When HfIr2TiY (F222) is calculated with PET-OMat-S (machine-learned potential), the frequency of the highest optical mode at Γ in the computed cell is 273.8 cm-1 and the enthalpy of mixing ΔH_mix from the I4/mmm end members YTi2Ir2 and YHf2Ir2 is 22.55 meV atom⁻¹.
We ran EAM (force field) on AgAl2Co4Cu (Cmmm) (under biaxial strain of +4.5% in the (001) plane) and found that its minimum optical phonon frequency ω_min at the Γ point (imaginary modes negative) is 51.56 cm-1.
We ran AM05 on AsMg4P2Rb (P4/mmm) and found that its cell volume per atom is 25 Å³/atom.
We ran DFT (PBEsol) on carborundum (SiC) (Pnnm) and found that its formation enthalpy is 0.1 eV per atom. As measured, SiC (phase not stated) has a formation enthalpy of -15 kcal/mol (298 K).